PBEsol gives Cd3Mg2STe4 (Cm) a lowest q = 0 optical phonon frequency ν_opt (minus sign if imaginary) of 32.83 cm-1.

MS-B86bl gives VBSe (R-3m) (remark: doubtful: it includes the strain energy of another functional's geometry) a ΔH_f of -0.7 eV atom⁻¹.